First-principles data

Crystal	System	Theory	Remark	Stable charge state at the Ge VBM [e]	Stable charge state at the Ge CBM [e]
Ge vacancy near the Si(001)/pseudomorphic Ge interface	Ge side of interface 1, 3.6 Å in, site bound to 4 Ge	r²SCAN	one site in one model; shallow levels aren't counted	-1	-2
interstitial H near the Ge(001)/SiO2 interface	7.2 Å on the Ge side of interface 2, coordinated by 2 Ge at charge +1 and by 1 Ge at charge -1	TASK	one site in one model; shallow levels aren't counted	1	-1
interstitial H near the Ge(001)/Al2O3 interface	0.3 Å into the Ge from interface 2, the lower (001) face of Ge against Al2O3, bonded to 1 O at charge +1, bonded to 1 O at charge -1	TASK	one site in one model; shallow levels aren't counted; the H stays a proton, with its electrons on the stack's own atoms; its depth differs with its charge	1	-1